{"compound": "Rh2PdSn", "space_group": "I4/mmm, #139", "method": "r2SCAN", "formation enthalpy [eV per atom]": -0.3}
{"compound": "BaMg5Pt2", "space_group": "Immm, #71", "method": "r2SCAN", "formation enthalpy [eV per atom]": -0.6}
{"compound": "C30H24Cl2CuN4O2", "space_group": "P-1, #2", "method": "r2SCAN+rVV10", "formation enthalpy [eV per atom]": -0.1}
{"compound": "Y3Sc4Pt4", "space_group": "Immm, #71", "method": "r2SCAN", "formation enthalpy [eV per atom]": -1.0}
{"compound": "Zr4Mo2C3P3", "space_group": "C2/c, #15", "method": "r2SCAN", "formation enthalpy [eV per atom]": -0.9}
{"compound": "Ba3CaNi", "space_group": "Pm-3m, #221", "method": "r2SCAN", "formation enthalpy [eV per atom]": 0.1}
{"compound": "C5H7CdCl2N3O3", "space_group": "P-1, #2", "method": "r2SCAN+rVV10", "formation enthalpy [eV per atom]": -0.6}
{"compound": "ScPaS4", "space_group": "C2/m, #12", "method": "r2SCAN+rVV10", "formation enthalpy [eV per atom]": -1.9}